- monoclinic CdCu₂GeSe₃Te in Cm, Cu-site vacancy (V_Cu): r2SCAN+rVV10 with HSE06 band edges (-1/0) CTL above the VBM 0.04 eV, (-1/0) CTL below the CBM 0.76 eV
- rhombohedral Ag₃NO₃Se in R3c, (101̄1) slab, outermost layer half a layer of O, subsurface O and Ag, from the bulk band edges: DFT (r2SCAN) valence band maximum below the vacuum level 5.69 eV
- monoclinic GdP₅ in P2₁/m, (101̄) slab, outermost layer P, subsurface GdP₂, from the bulk band edges: DFT (r2SCAN) valence band maximum below the vacuum level 4.88 eV
- W2MoSe2S4 in P-6m2, W on Mo's site, in the growth that favours it most: r2SCAN+rVV10 with HSE06 band edges formation energy (charge 0, Fermi level at VBM) 0.02 eV
- rhombohedral F₆GaRu in R3̄, (112̄0) slab, outermost layer 2 F, subsurface F: DFT (r2SCAN) surface energy γ 0.68 J m⁻²
- monoclinic Ag₂InMg₂ in C2/c, (001) slab, outermost layer Ag, subsurface Mg: DFT (r2SCAN) work function Φ 3.93 eV
- Na2Sb4O7 in C2/c, Mg on Na's site: r2SCAN with HSE06 band edges (0/+1) CTL above the VBM 2.86 eV, (0/+1) CTL below the CBM 1.18 eV
- orthorhombic K₂BeF₄ (dipotassium tetrafluoroberyllate) in Pnma, (100) slab, outermost layer K (out of KF), subsurface F (out of KF), K, 3 F, Be, Be, 3 F, K, KF, KF and K: DFT (r2SCAN) Δz of surface K (positive away from the slab center) -0.08 Å